Calculated properties

Crystal & Case & Functional & Remark & Result \\
\hline
an extra O atom in amorphous WN & in one cell, at the most stable site, with nearby atoms W 2.05, W 2.05, W 2.15, W 2.21 Å away, without zero-point energy & PBEsol on rescaled r2SCAN geometries & not checked against measurements; a learned potential made the glass & lowest site solution energy per atom referenced to gaseous O$_2$ in its triplet state -2.64 eV \\
single F atom inserted into amorphous Ta$_{75}$Si$_{25}$ & single structural model, most stable position, neighboring tantalum atoms at 2.06, 2.18, 2.21 and 2.25 Å, no zero-point correction & RPBE on rescaled r2SCAN geometries & not checked against measurements; a most stable site has a host atom moved to another place, and a lower one may have been missed; a learned potential made the glass & energy of solution per solute atom at the most favorable site with respect to gas-phase F$_2$ -2.00 eV \\
single Ar atom inserted into amorphous TiSi & one amorphous cell, energetically most favourable site, Ti 2.63 Å, Ti 3.04 Å, Ti 3.14 Å, Ti 3.18 Å, Ti 3.26 Å nearby, zero-point energy excluded & r²SCAN & not checked against measurements; a most stable site has a host atom moved to another place, and a lower one may have been missed; a learned potential made the glass & solution energy at the most stable site per atom, from Ar gas 4.43 eV \\
single O atom inserted into amorphous Ti$_{42}$C$_{17}$N$_{41}$ & single structural model, most stable position, neighboring titanium atoms at 1.98, 2.10, 2.13 and 2.14 Å, no zero-point correction & RPBE on rescaled r2SCAN geometries & not checked against measurements; a most stable site has a host atom moved to another place, and a lower one may have been missed; a learned potential made the glass & lowest site solution energy per atom referenced to gaseous O$_2$ in its triplet state -3.64 eV \\